{"formula": "AlBN2", "sg": "Pc", "case": "(010) surface plane, 11.3 Å thick film", "xc": "PBEsol", "E_vac − E_VBM [eV]": 5.03}
{"formula": "Ga2TeSe", "sg": "P3m1", "case": "ultrathin sheet, 1L", "xc": "rev-vdW-DF2", "remark": "doubtful", "E_vac − E_VBM [eV]": 5.28}
{"formula": "MgB4", "sg": "Pnma", "case": "(001) surface plane, 7.4 Å thick film", "xc": "SCAN+rVV10", "E_vac − E_VBM [eV]": 3.78}
{"formula": "Rb2KTcO4", "sg": "I-4", "case": "(100) surface, 9.5 Å film", "xc": "HSE06", "E_vac − E_VBM [eV]": 3.74}
{"formula": "β-ZnMoO4", "case": "(001) surface plane, 4.9 Å thick film", "xc": "HSE06", "E_vac − E_VBM [eV]": 8.92}
{"formula": "Sb2SeTe2", "sg": "P2_1/m", "case": "ultrathin sheet, layer count 3", "xc": "r²SCAN+D3(BJ)", "E_vac − E_VBM [eV]": 4.97}
{"formula": "InGa5Te4S2", "sg": "Cm", "case": "ultrathin sheet, layer count 2", "xc": "LDA", "remark": "doubtful", "E_vac − E_VBM [eV]": 5.51}
{"formula": "Mg3Sn5O8", "sg": "Cmm2", "case": "sheet, 2 layers", "xc": "rev-vdW-DF2", "remark": "doubtful", "E_vac − E_VBM [eV]": 4.89}